A two-dimensional crystal of Hf$_{2}$STe$_{3}$ (C2/m) (1 layer) was studied in HSE06+D3(BJ), where its ionisation energy equals 4.96 eV.
Al substituting for Sn (next to 3 Ge and 1 Si) in Sn2Ge7Si3 (Cm) (1 in 6) was studied in r²SCAN, where its cell parameter a equals 15.15 Å, its b lattice parameter equals 4.008 Å, its lattice parameter c equals 9.703 Å, its average of the 4 shortest interatomic distances from the doping site equals 2.437 Å and its volumetric strain based on volume per atom equals -1.405 %.
Within HSE06, a Zr-for-Sc substitution (11-fold site) in Sc$_{6}$WSb$_{2}$ (P31m) (1 in 18) (remark: doubtful: it includes the strain energy of another functional's geometry) is found to have a substitutional energy of 0.46 eV.
Within WC, Pd substituting for Ge in Cr3Ge (Pm-3n) (25% Pd) is found to have a DOS within ~0.4 eV of E$_{F}$ of 0.837 states/eV per atom.
A neutral Te vacancy (site 2 of 2) in Mo4SSe5Te2 (P3m1) (36-atom cell, from the pure elements) was studied in LDA (remark: doubtful: it includes the strain energy of another functional's geometry), where its E$_{f}$ equals 2.47 eV.
Within PET-OMat-S (machine-learned potential), YAgS$_{2}$ (P3m1) is found to have a volume per atom of 23.5 Å³ per atom.
Ru substituting for Co in Fe3Co4Al (P4/mmm) (1 in 16) was studied in PBEsol, where its substitutional energy equals 0.49 eV.
Within HSEsol, the (10-10) face of Sc$_{3}$NiGa$_{3}$Ge$_{2}$ (P-62m) (17.2 Å film) is found to have an E$_{vac}$ − E$_{F}$ of 3.51 eV.
Within HSE06, the (010) face of AuGaSe$_{2}$ (Pna2$_{1}$) (8.5 Å film) is found to have an EA of 3.38 eV.
Sr substituting for Ca in CaPd4Bi2 (P42/mnm) (1 in 4) was studied in r²SCAN, where its DOS within ~0.4 eV of E$_{F}$ equals 0.505 states/eV per atom.
Within r2SCAN+rVV10, I substituting for Se (site 3 of 4) in NbWS2Se2 (P3m1) (1 in 16) (remark: doubtful: the cells may differ in a second way, such as a distortion that only some of them made, so their differences needn't come from the stated change) is found to have a DOS within ~0.4 eV of E$_{F}$ of 0.316 states/eV per atom.
Ga$_{6}$AsN$_{5}$ (P31m) was studied in PET-MAD-S 1.6 (machine-learned potential), where its Voigt–Reuss–Hill shear modulus equals 88.72 GPa, its E$_{VRH}$ equals 224.1 GPa, its highest Γ-point phonon frequency of the simulation cell equals 651.6 cm⁻¹, its ΔE$_{mix}$ vs. P63mc GaN and P63mc GaAs equals 167.4 meV per atom, its Poisson's ratio from the Hill-averaged bulk and shear moduli equals 0.263 and its Vickers hardness (empirical model) equals 13.40 GPa.
Within r2SCAN+SOC, the (010) face of Pd$_{5}$Au$_{2}$Zn$_{2}$ (C2/m) (7.9 Å film) is found to have an E$_{vac}$ − E$_{F}$ of 4.89 eV.
Within LDA, the (010) face of Hg$_{2}$As$_{3}$Br (C2/c) (9.3 Å film) (remark: doubtful: it includes the strain energy of another functional's geometry) is found to have a γ$_{surf}$ of 0.84 J m⁻².
Within MS0, a two-dimensional crystal of Ge$_{2}$Bi$_{2}$Se$_{5}$ (P-3m1) (1 layer) is found to have an ionisation energy of 5.54 eV.
Within mBEEF, a neutral Al-site vacancy (12-fold site) in UFe₄Al₈ (C2/m) (vs. pure elements, 26 atoms/cell) (remark: doubtful: it includes the strain energy of another functional's geometry) is found to have an E$_{f}$ of 2.27 eV.
SrAlGa$_{5}$ (P4mm) was studied in MACE-MPA-0 (machine-learned potential), where its E$_{f}$ equals -0.24 eV per atom.
Within PET-MAD-S 1.6+D3(BJ) (machine-learned potential), In$_{5}$NP$_{4}$ (R3m) is found to have a C$_{44}$ of 28.66 GPa, a Poisson's ratio from the Hill-averaged bulk and shear moduli of 0.307, a Vickers hardness (empirical model) of 5.015 GPa, a longitudinal sound velocity v$_{l}$ (polycrystalline) of 4.840 km/s, a shear sound speed (polycrystalline) of 2.553 km/s and a Debye temperature Θ$_{D}$ from the average sound velocity of 297.9 K.
Within PBEsol, a vanadium-for-Ga substitution in D03 Fe$_{3}$Ga (1 in 8) (remark: doubtful) is found to have a substitutional energy of -0.21 eV.
SrPdAg (Imma) was studied in AM05, where its DOS within ~0.4 eV of E$_{F}$ equals 0.331 states/eV per atom.
A Ru-for-Ir substitution (8-fold site) in Ir$_{2}$PtNiAl$_{4}$ (P4mm) (1 in 8) was studied in r2SCAN+rVV10, where its DOS within ~0.4 eV of E$_{F}$ equals 0.290 states/eV per atom.
Within HSE06, a Mo-for-Si substitution in Mg$_{2}$SiO$_{4}$ (Cmc2$_{1}$) (1 in 6) is found to have a cell parameter a of 2.807 Å, a b lattice parameter of 9.452 Å, a lattice parameter c of 9.457 Å, an average of the 6 shortest interatomic distances from the doping site of 2.009 Å and a volumetric strain based on volume per atom of 3.677 %.
Within WC, a (110)-oriented film of SnAs (about 12 Å thick, with Al for the outermost Sn) is found to have an E$_{vac}$ − E$_{F}$ of 4.45 eV.
Within PET-OMAD-S (machine-learned potential), the (010) face of TaMoN (Cm) (5.9 Å film) (remark: doubtful: the cells may differ in a second way, such as a distortion that only some of them made, so their differences needn't come from the stated change) is found to have a γ$_{surf}$ of 2.91 J m⁻².